Compound; Symmetry; Case; Functional; Cell length a [Å]; Unit-cell parameter c [Å]; Average nearest-neighbor distance at the 8-coordinate dopant site [Å]; Relative change in volume per atom [%]
TaW2; I4/mmm; Mo dopant on a W site, substituted fraction x = 1/18; r²SCAN; 3.197; 9.657; 2.762; -0.060